{"compound": "polar orthorhombic (Pca21) ZrO2 with Y on 6.25% of the cation sites and compensating vacancies on 1.56% of the O sites", "system": "(111) epitaxial film, +2% biaxial strain, alloy modeled by one Zr30Y2O63 SQS", "method": "r²SCAN+rVV10", "theoretical density [g cm⁻³]": 5.818, "effective polar phonon wavenumber [cm^-1]": 271}